DFT results

Compound  Space group  Method  Remark  Result
MoWN  C2/m, no. 12  HSE06  doubtful: it includes the strain energy of another functional's geometry  formation energy per atom -0.14 eV per atom
SrAc2S2H4  I4/mmm  SOGGA  -  incompressibility 63 GPa
ordered ZrGe₀.₅Sn₀.₅O₄  I-4, no. 82  r2SCAN+rVV10  doubtful  electron effective mass m* 0.67 m_e
Ni₃V₂  I4/mmm, no. 139  PBEsol  -  min. optical phonon freq. at Γ (imag. as negative) 128.6 1/cm